DFT results

Task: estimate the CHGNet 0.3.0 (machine-learned potential) result for wurtzite gallium(III) phosphide in P6₃mc (under biaxial strain of +2% in the (101̄0) plane).
Answer: strain energy per atom 4.652 meV/atom and ⟨σ∥⟩ (tension positive) 1.610 GPa